* Sr3Mn2Ni4As6 in I4/mmm: r2SCAN net moment 0.0 μB/atom
* Na2Au2Si in Fdd2, No. 43: r2SCAN energy of formation -0.4 eV/atom
* Sr2CaF6 in P3112: r2SCAN electronic permittivity by r2SCAN 2.17
* Na2WO4 in Fddd: r2SCAN density 4.62 g/cm³, energy above competing phases 46 meV/atom, cohesive energy 5.36 eV/atom